C6Cl4S4 in P21/c by evGW@r2SCAN → theoretical Eg 3.62 eV
BiPd2 in Cmc21 by SOGGA → theoretical Eg 0.00 eV; vs expt.: BiPd2 (B8_1, P63/mmc): band gap 0 eV (a metal, no gap)
PNO2F6 in C2/m, +2% biaxial strain in the (001) plane, other dimensions held by HSE06+D3 → theoretical Eg 5.64 eV
SrP3 in C2/m by DFT-PBEsol → theoretical Eg 0.00 eV
Fe3NiO6 in Cmmm, -4.5% strain applied along the [001] axis by MS0 → theoretical Eg 0.00 eV
FeGaAl in I4mm by PBEsol+DMFT → theoretical Eg 0.00 eV
PbHfSiO5 in C2/c, +1.5% biaxial strain in the (100) plane, other dimensions held by DFT-r2SCAN → theoretical Eg 3.89 eV
RbCsBr2Cl4 in R-3m by DFT-HSE06 → theoretical Eg 3.82 eV